First-principles data

Li2Sn5 (P4/mbm), r2SCAN structure; r²SCAN + SOC; ρλ along the a axis at constant λ: 11.7 ×10⁻¹⁶ Ω m²; product of bulk resistivity and electron mean free path for current along c, with constant mean free path: 10.4 ×10⁻¹⁶ Ω m²; ρ×λ figure of merit (constant mean free path, from the isotropic average of the conductivity tensor): 11.2 ×10⁻¹⁶ Ω m²
orthorhombic B1 Co1 Re1 (Pnma); LAK (remark: not checked against measurements; the lattice has imaginary phonons at 295 K in one or more functionals); ρλ along the a axis at constant λ: 25.5 ×10⁻¹⁶ Ω m²; ρ₀λ product along b (constant mean free path approximation): 8.58 ×10⁻¹⁶ Ω m²; product of bulk resistivity and electron mean free path for current along c, with constant mean free path: 16.2 ×10⁻¹⁶ Ω m²; product of bulk resistivity and electron mean free path, averaged over current directions, with constant mean free path: 13.8 ×10⁻¹⁶ Ω m²